Computed values

[DFT-r2SCAN] FeZn in Pmma: unscreened free-carrier plasma energy ħω_p = 3.85 eV, minimum unscreened plasma energy over polarizations = 3.30 eV, lowest plasmon excitation energy = 14.06 eV, solar absorptance at zero transmittance = 42 %, luminous transmittance T_lum for a 10 nm thin film = 20 %, width of the photon-energy range with hyperbolic dispersion = 0.00 eV